Q: What does r²SCAN give for W-substituted In2O3 (Ia-3, 3.12% of In atoms replaced, dopant density 9.5×10²⁰ cm⁻³) (periodic array of neutral dopants, site beside 6 O, at the undoped r2SCAN lattice, site symmetry 2, no spin-orbit coupling) (remark: not checked against measurements; another form is close in energy, and other methods may prefer it)?
A: The height of the Fermi level above the conduction band bottom for rigid-band doping of the pure crystal to the same free-electron density is 1.207 eV and the electronic density of states at EF from the undoped band structure, rigidly filled with the same number of conduction electrons is 1.6e+21 per eV per cm³.

Q: What does scalar-relativistic r2SCAN give for an isolated system of one neutral aluminum atom and one neutral phosphorus atom (lowest electronic state found, spin-unrestricted)?
A: The S² expectation value at an internuclear distance of 0.4 Å is 6.01, the S² expectation value at an internuclear distance of 0.45 Å is 0.00, the S² expectation value at an internuclear distance of 0.5 Å is 0.31, the S² expectation value at an internuclear distance of 0.6 Å is 0.00, the S² expectation value at an internuclear distance of 0.7 Å is 0.00 and the S² expectation value at an internuclear distance of 0.8 Å is 0.00.

Q: What does rev-vdW-DF2 on r2SCAN+rVV10 geometries give for lone Pb atom on a substrate-free h-BN monolayer having a divacancy (remark: not checked against measurements; leaving the opening costs more)?
A: The barrier to cross the sheet from its landing position is 2.52 eV.

Q: What does PBEsol ΔSCF on r2SCAN+rVV10 geometries give for an O atom (in C2H5O; bonded to C, and to 3 Mo of the surface) of reacted Si(OEt)4 (split into C6H15O3Si (on Mo and O) and C2H5O (on Mo)) on Mo(110)-(2×1) with 0.5 ML of O in threefold hollow sites (coverage 0.89 per nm²) (remark: not checked against measurements; other products may be lower)?
A: The core-level O 1s binding-energy shift (relative to O bonded to C and Si in gaseous Si(OEt)4, after adding the adsorbate-free surface's work function) is -0.37 eV.

Task: estimate the r²SCAN result for an interface-adjacent O vacancy in the SiO2/4H-SiC(11-20) heterostructure (0.0 Å into the amorphous SiO2 from interface 1, total charge 0, reaction: Si-Si + H2 → Si-H + H-Si) (remark: one path at one site in one model; may include a change elsewhere in the stack; not checked against measurements).
Answer: energy at the top of the minimum-energy path relative to the unreacted neutral site and isolated H2 2.19 eV and energy of the final state with respect to the neutral site plus free H2 0.38 eV

Q: What does rev-vdW-DF2//r2SCAN+rVV10 give for the reaction HCl(g) → HCl(surface, split or whole) on silicon (111) surface, fully hydrogen-terminated with one H per top Si atom, after adsorbing 1.7 HCl per nm² (1.15 nm² cell) (remark: r2SCAN+rVV10 missed its lab check on metals; a rebuilt layer, which a real surface needn't reach)?
A: The average reaction energy from zero to this coverage is -0.35 eV and the mean energy change of the reaction on going from 0.9 nm⁻² to this coverage is -0.38 eV.

Task: estimate the PBEsol + Landauer transport result for C at the Σ5 [001] symmetric tilt grain boundary with (310) boundary plane in fcc Cu (interstitial, 1.24 solute atoms per nm²) (remark: the same calculation in r2SCAN missed its lab check on pure metals' clean boundaries).
Answer: solute-induced increase in specific grain boundary resistance 0.143 fΩ m², area-specific resistance 0.295 fΩ m², mean electron reflection probability 25.3 % and conductance per area from the Landauer formula 0.8577 ×10¹⁵ S/m²

Task: estimate the r2SCAN+rVV10 result for the reaction [C6H5N]H* + Ti(NMe2)4 → [C6H5N]Ti(NMe2)3* + HNMe2 (Ti(NMe2)4 = tetrakis(dimethylamido)titanium) at a full inhibitor layer of aniline (bound by aniline + OH* → C6H6N* + H2O; 2.7 per nm²) on a-TiO2 slab with 4.1 surface OH per nm² (1.46 nm² cell) (remark: one patch of a glass that a learned potential made).
Answer: QTAIM charge of the reacting H atom at the transition state 0.46 e and QTAIM charge of the reacting Ti atom at the transition state 2.08 e

Task: estimate the binary-encounter-Bethe (BEB) theory on Hartree-Fock orbitals with an ωB97M-V threshold result for gaseous SnMe3(O2CH) (name: (formato)trimethyltin) (remark: not checked against measurements).
Answer: maximum total electron ionization cross section σ_max 16.6 Å² and energy of the electron-impact ionisation cross-section maximum 78 eV

Task: estimate the LAK on r2SCAN geometries result for an O atom (bonded to 1 In and 3 Ga at 1.82 to 2.50 Å) in amorphous In-Ga-Zn oxide (In:Ga:Zn = 1:1:2) (defect-free, quenched sample 4) (remark: such values missed their lab check; a learned potential made the glass).
Answer: nuclear quadrupole coupling constant C_Q of ¹⁷O -3.18 MHz

Task: estimate the ωB97M-V/C-PCM//B3LYP-D4 result for the reaction of HF(aq) with the low-k SiOCH model cluster Si(CH3)2(OH)-OSiH3 that cleaves the Si–O bond (3 further explicit waters, etchant at 1 mol/L, associative path) (remark: this method missed its lab check).
Answer: Gibbs free energy barrier at 25 °C (largest rise from the reactants or any preceding minimum) 95.1 kJ mol⁻¹ and lg(k/s⁻¹) per bond from Eyring theory at 25 °C and c(etchant) = 1 mol/L -3.9

Task: estimate the transition-state theory on rev-vdW-DF2//r2SCAN+rVV10 result for the reaction AlMe2* → AlMe* + Me* (further dissociation; following AlMe3 → AlMe2* + Me*; the grafted Al is bonded to two O of the surface) on bare amorphous InGaZnO4 (1.16 nm² cell) (remark: not checked against measurements; one patch of a glass that a learned potential made).
Answer: log10[k(100 °C)/s⁻¹] 8.8, log10[k(200 °C)/s⁻¹] 9.6, log10[k(300 °C)/s⁻¹] 10.2 and log10[k(400 °C)/s⁻¹] 10.6

Task: estimate the CCSD(T)//ωB97X-D3(BJ) result for the gas-phase dissociation SiCpCl → SiCp + Cl (remark: not checked against measurements).
Answer: energy required to break the bond at T = 0 K 4.48 eV

Task: estimate the GGA-PBEsol result for layered hexagonal (held flat) Al0.75Sc0.25N with Mg on 12.5% of the cation sites and compensating vacancies on 4.17% of the N sites (stress-free, one quasi-random Al30Sc12Mg6N46 cell) (remark: not checked against measurements).
Answer: energy referenced to the wurtzite polymorph 15.9 meV per formula unit

Task: estimate the r²SCAN result for an ordered alloy with Ga on 1 of 8 Al sites in AlN in P63mc (wurtzite structure, neutral Al7GaN8 cell of symmetry P3m1, in tension along [0001], other stresses relaxed).
Answer: strain energy at 1% tensile strain 1.2 meV/atom, strain energy at 2.5% tensile strain 7.3 meV/atom, strain energy at 5% tensile strain 29.5 meV/atom, strain energy at 7.5% tensile strain 65.8 meV/atom, strain energy at 10% tensile strain 114.7 meV/atom and strain energy at 12.5% tensile strain 173.5 meV/atom

Q: What does r2SCAN ΔSCF on r2SCAN+rVV10 geometries give for an N atom (in C4H12NSi; bonded to 2 C and Si; accepting an H bond from O) of the adsorbed product of the step O-H* + SiH2(NEt2)2 → O-SiH2(NEt2)* + HNEt2 on hydroxylated α-cristobalite SiO2(101) (single silanols, 4.9 OH/nm²) (coverage 0.61 per nm²) (remark: not checked against measurements; the product may have lower forms)?
A: The core-level N 1s binding-energy shift (relative to N bonded to 2 C and Si in gaseous SiH2(NEt2)2) is 0.90 eV, the initial-state part of the N 1s shift (relative to N bonded to 2 C and Si in gaseous SiH2(NEt2)2) is 1.48 eV and the final-state (screening) part of the N 1s shift (relative to N bonded to 2 C and Si in gaseous SiH2(NEt2)2) is -0.58 eV.

Task: estimate the r2SCAN+rVV10 result for monoclinic (P21/c) ZrO2 with Sn on 6.25% of the cation sites (stress-free, one quasi-random Zr30Sn2O64 cell).
Answer: Z*(Sn), mean 4.61 e, Z*(Zr), mean 5.29 e and Z*(O), mean -2.62 e

Q: What does r2SCAN ΔSCF on r2SCAN+rVV10 geometries give for an F atom (bonded to Si of the surface) of reacted NF3 (split into N (on Si and Ti), F (on Si) and 2 × F (on Ti)) on bare, unpassivated (001) surface of the C54 polymorph of TiSi2 (coverage 0.64 per nm²) (remark: not checked against measurements; the thin slab distorts; the surface is metastable, as it has a lower form; other products may be lower)?
A: The F 1s binding energy plus the adsorbate-free surface's work function minus the 1s binding energy of F bonded to N in gaseous NF3 is -5.59 eV, the initial-state component of the F 1s binding energy shift with respect to F bound to N in gaseous NF3, vacuum-referenced by adding the adsorbate-free surface's work function is -3.11 eV and the final-state relaxation contribution to the F 1s chemical shift from fluorine bonded to nitrogen in the free NF3 molecule, vacuum-referenced by adding the adsorbate-free surface's work function is -2.48 eV.

Q: What does PBEsol ΔSCF on r2SCAN+rVV10 geometries give for a Hf atom (in C6H18HfN3O3; bonded to 3 N and O, and to 2 O of the surface) of the adsorbed product of the step O-Hf(NMe2)3* + O3 → O-Hf(NMe2)2(NMeCH2-OOOH)* (earlier: Hf(NMe2)4 binds at O-H and loses NMe2 as HNMe2) on hydroxylated m-HfO2(-111) slab with 2.3 singly coordinated and 2.3 bridge-bonded OH groups per nm² of surface (coverage 0.76 per nm²) (remark: its lab check passed, but had no case like this; the product may have lower forms; less sure for a transition metal in a compound)?
A: The binding energy offset of the hafnium 4f7/2 photoemission peak from the substrate's own peak is -0.68 eV.

Task: estimate the scalar-relativistic r2SCAN result for an isolated system of one neutral bromine atom and one neutral palladium atom (lowest electronic state found, relative to the separate atoms) (remark: not checked against measurements).
Answer: interaction energy at a separation of 2.2 Å -2.751 eV

Task: estimate the rev-vdW-DF2 on r2SCAN+rVV10 geometries result for the reaction Si-O + H2 → Si-H + H-O of one molecule with one Si-O bond in borophosphosilicate glass (BPSG) with 3 B and 2 P atoms per 14 Si atoms (Si28B6P4O75 cell) (at the bond with the lowest transition state found) (remark: barely checked against measurements; the glass is a bond-switching model; probably about 0.2 eV too low, to judge by coupled cluster on molecules; a higher saddle may lie on the way).
Answer: E_act with respect to the molecule's most favorable state next to the bond 1.42 eV

Q: What does r²SCAN give for a self-supporting film (orientation (111), thickness 2.97 nm) of CoSi2 in Fm-3m (29 atomic layers, both faces Si-terminated and cut 1.53 Å above the next Si layer, 300 K, current along [10-1], by projection on atomic spheres)?
A: The proportion of the total ballistic conductance G_bal in atomic plane 7 from the top (a plane of silicon) is 1.1 %, the proportion of the total ballistic conductance G_bal in atomic plane 8 from the top (a plane of silicon) is 1.2 %, the proportion of the total ballistic conductance G_bal in atomic plane 9 from the top (a plane of cobalt) is 8.7 %, the proportion of the total ballistic conductance G_bal in atomic plane 10 from the top (a plane of silicon) is 1.1 %, the proportion of the total ballistic conductance G_bal in atomic plane 11 from the top (a plane of silicon) is 1.2 % and the proportion of the total ballistic conductance G_bal in atomic plane 12 from the top (a plane of cobalt) is 8.6 %.

Q: What does transition-state theory on ωB97M(2)//ωB97M-V give for the gas-phase reaction SbI3 + NH3 → SbI2(NH2) + HI (remark: not checked against measurements; the saddle lies below the separated products; the barrier from the reactants' complex may be much higher)?
A: The log10 of the rate per molecule in s⁻¹ at a co-reactant partial pressure of 100 Pa and 200 °C is -5.2, the log10 of the rate per molecule in s⁻¹ at a co-reactant partial pressure of 100 Pa and 300 °C is -3.8 and the log10 of the rate per molecule in s⁻¹ at a co-reactant partial pressure of 100 Pa and 400 °C is -2.7.

Task: estimate the r²SCAN result for a Ga vacancy with added 3 H near the interface of amorphous Al2O3 on amorphous InGaZnO4 (0.4 Å into the amorphous InGaZnO4 from interface 1) (remark: one site in one model; includes a wider rearrangement of the stack; not checked against measurements).
Answer: H binding energy, positive when bound, referenced to 3 separate H_i 4.7 Å into a-InGaZnO4, EF at the VBM of a-InGaZnO4 -0.98 eV, E_bind (>0 if bound) with respect to 3 separate H_i at 4.7 Å inside a-InGaZnO4, EF at the a-InGaZnO4 mid-gap 0.40 eV and binding energy (positive if bound) relative to 3 separate atoms of interstitial H 4.7 Å into the amorphous InGaZnO4, Fermi level at the CBM of amorphous InGaZnO4 1.60 eV

Q: What does r2SCAN+rVV10 give for a (10-10)-cut slab of B4 (wurtzite, P63mc) ZnO with 6 cationic layers and vacuum on both sides (2×1 cell, with 2 HF taken up on each face per 34 Å² cell) (remark: not checked against measurements)?
A: The mean cation q_Bader (cation layer 1 from the surface, two-face average) is 1.31 e, the mean cation q_Bader (cation layer 2 from the surface, two-face average) is 1.27 e and the mean cation q_Bader (cation layer 3 from the surface, two-face average) is 1.27 e.

Task: estimate the r2SCAN+rVV10//rev-vdW-DF2 result for the elementary step cyclo[CH2CH2CH2CHCH]* → cyclo[CH2CH2CHCHCH]* + H* on the Ru(0001) surface (remark: not checked against measurements).
Answer: reaction energy for separately adsorbed reactants and products -0.45 eV

Q: What does RPBE//rev-vdW-DF2 give for the CH3C adlayer on the Ni/Si-terminated NiSi(010) surface (b < a < c) (1.16 nm² cell) (remark: not checked against measurements)?
A: The mean energy of formation per adsorbate from CH4(g) and H2(g) at 0.9 per nm² is 2.07 eV, the mean energy of formation per adsorbate from CH4(g) and H2(g) at 1.7 per nm² is 2.08 eV and the mean energy of formation per adsorbate from CH4(g) and H2(g) at 3.5 per nm² is 2.14 eV.

Task: estimate the ωB97X-D3(BJ) result for gaseous IrOCl3⁺ (doublet, cation of: trichlorooxoiridium).
Answer: widest angle at iridium between Ir–Cl and Ir–O bonds 119 degrees

Q: What does LAK on r2SCAN geometries give for a Zn atom (neighbours O at 1.93, 1.95 and 1.97 Å; H at 1.61 Å; nearest metal Zn at 2.60 Å; 1.61 Å from the defect) at interstitial H (charge -1; as H on metal; nearest metals Zn at 1.6 Å, Zn at 1.9 Å, In at 2.7 Å, Zn at 2.9 Å and Zn at 2.9 Å) in amorphous indium zinc oxide with an atomic In:Zn ratio of 1:3 (remark: such values missed their lab check; a learned potential made the glass; usually not the lowest form at this charge; includes a lasting rearrangement of the glass)?
A: The C_Q (e²qQ/h) of ⁶⁷Zn is 17.8 MHz and the ηQ is 0.49.

Task: estimate the detailed balance with unit sticking on optB88-vdW//rev-vdW-DF2 result for RhF5 on Al/Rh-terminated RhAl(110) (remark: the same calculation in rev-vdW-DF2 missed its lab check on binding energies).
Answer: log10 k_des (s⁻¹) at 200 °C -63.4, log10 k_des (s⁻¹) at 300 °C -49.5 and log10 k_des (s⁻¹) at 400 °C -39.7

Task: estimate the r2SCAN+rVV10 result for SiHMe3 adsorbed on bare α-Al2O3(0001) (coverage 0.73 per nm², intact) (remark: not checked against measurements; at best metastable, as a reacted form is lower in r2SCAN+rVV10).
Answer: adsorption energy E_ads (negative = exothermic) -0.98 eV

Q: What does HSE06+rVV10 on r2SCAN+rVV10 geometries give for single Mg atom on free-standing graphene with a six-atom vacancy (one ring removed) whose 6 edge atoms are each terminated by one F (remark: not checked against measurements; a trap on the path costs more to leave)?
A: The barrier to cross the sheet from its landing position is 0.08 eV.